{"compound": "Si(111), with one H on each top Si atom", "system": "etch step (*Si)3Si• + HBr(g) → (*Si)3SiBr + H(g) (the dangling bond taking Br from HBr), 1.15 nm² cell", "method": "rev-vdW-DF2//r2SCAN+rVV10", "remark": "r2SCAN+rVV10 missed its lab check on barriers; semilocal DFT tends to lower or remove radicals' barriers", "activation energy Ea with respect to the adsorbed reactant state [eV]": 0.56, "TS energy relative to isolated reactants [eV]": 0.20, "ΔE‡_rev (adsorbed products → TS) [eV]": -0.03, "overall activation energy (maximum energy rise from any state to any later state, desorption included) [eV]": 0.63}
{"compound": "α-cristobalite SiO₂(101) with a surface Cl concentration of 4.9 × 10¹⁴ atoms/cm²", "system": "etch step (*O)3SiCl + HF(g) + H2O(g) → (*O)3SiF + HCl(g) + H2O(g) (HF replacing Cl, with H2O as the proton's relay), simulation cell of 1.63 nm²", "method": "HSE06-D3(BJ)//r2SCAN+rVV10", "remark": "r2SCAN+rVV10 missed its lab check on barriers; a higher saddle may lie on the way", "activation energy Ea with respect to the adsorbed reactant state [eV]": 0.86, "TS energy relative to isolated reactants [eV]": 0.15, "ΔE‡_rev (adsorbed products → TS) [eV]": 1.16}